When AlInSiS in Cc, No. 9 is calculated with DFT-r2SCAN, the density is 3.455 g/cm³, the mean nearest-neighbor separation is 2.433 Å, the a is 8.151 Å, the unit cell dimension b is 8.176 Å, the c-axis length is 7.047 Å and the conventional unit cell angle β is 124.2 deg.